First-principles data

- adsorbed Al(CH3)Br2 on Mo(111): r2SCAN+rVV10//rev-vdW-DF2 (remark: the same calculation in rev-vdW-DF2 missed its lab check) adsorption energy, with more negative values meaning stronger binding -4.21 eV, formation energy referenced to solid Al and gas-phase HBr, CH4 and H2 -5.75 eV
- atomic N adsorbed on dried amorphous SiO2, with strained, exposed Si and 1.4 free OH per nm², coverage of 0.69 × 10¹⁴ cm⁻²: rev-vdW-DF2//r2SCAN+rVV10 (remark: the same calculation in r2SCAN+rVV10 missed its lab check; one small patch, and a learned potential made the glass; the surface is metastable, as it has a lower form; a bond of the surface opens) Ead (negative values indicate attraction to the surface) -2.02 eV, energy of adsorption from half an isolated N2 molecule 3.14 eV
- CH4 adsorbed on amorphous HfO2 with 6.7 OH per nm², coverage 0.84 per nm², intact: rev-vdW-DF2//r2SCAN+rVV10 (remark: not checked against measurements; one small patch, and a learned potential made the glass) Ead (negative values indicate attraction to the surface) -0.24 eV
- tBuCOOH adsorbed on hydroxylated α-Al2O3(0001), with 15.3 bridging OH per nm², not dissociated, surface concentration 0.73E14 cm-2: RPBE-D3//r2SCAN+rVV10 (remark: not checked against measurements) Ead (negative values indicate attraction to the surface) -1.02 eV
- HfCl4 on the Si(100)-(2×1):Br surface, one Br on every dimer atom, not dissociated, surface concentration 0.85E14 cm-2: RPA@PBEsol//r2SCAN+rVV10 (remark: not checked against measurements) Ead (negative values indicate attraction to the surface) -0.31 eV
- InCl3 adsorbed on Ru(0001), with a full layer of H in fcc hollows, coverage 0.99 per nm², intact: r2SCAN+rVV10 (remark: not checked against measurements; counts from the monomer, though the vapour can be largely dimers) Ead (negative values indicate attraction to the surface) -1.06 eV